First-principles data

DFT (PBEsol) predicts that ordered Sn<sub>0.5</sub>Ge<sub>0.5</sub>S<sub>0.5</sub>Se<sub>0.5</sub> (space group Pm, monoclinic) ((001) biaxial strain, ε<sub>∥</sub> = +2%, ε<sub>⊥</sub> = 0) has an orientationally averaged effective hole mass (harmonic average) of 0.476 m0.
DFT (LDA) predicts that BiPN2Cl4 (space group Cm) (remark: doubtful) has an orientationally averaged effective hole mass (harmonic average) of 3.194 m0.
DFT (PBE) gives Sn3SSe5 (space group P3m1) (-1.5% uniaxial strain along [0001]) an orientationally averaged effective hole mass (harmonic average) of 0.479 m0.
DFT (LDA) gives AlB<sub>3</sub>N<sub>4</sub> (space group Pm, monoclinic) (shear strain of +5.4% between the [100] and [010] directions) an orientationally averaged effective hole mass (harmonic average) of 0.965 m0.
DFT (LDA) predicts that MgS (space group P63mc) (-0.75% biaxial strain in the (11-20) plane) has an orientationally averaged effective hole mass (harmonic average) of 0.673 m0, an elastic strain energy of 0.753 meV/atom and an average in-plane stress (tensile positive) of -0.584 GPa.
DFT (PBEsol) predicts that SrCaPt<sub>3</sub>O<sub>8</sub> (space group R3m, rhombohedral) has an orientationally averaged effective hole mass (harmonic average) of 2.541 m0.
DFT (r2SCAN) gives Rb<sub>2</sub>AgTaS<sub>4</sub> (space group Fddd, orthorhombic) (constrained to the Cs<sub>2</sub>AgTaS<sub>4</sub> lattice) an orientationally averaged effective hole mass (harmonic average) of 1.762 m0.
PBEsol+D3(BJ) predicts that SnGeSi2O8 (space group P3) (at 8 GPa) (remark: doubtful) has an orientationally averaged effective hole mass (harmonic average) of 1.119 m0.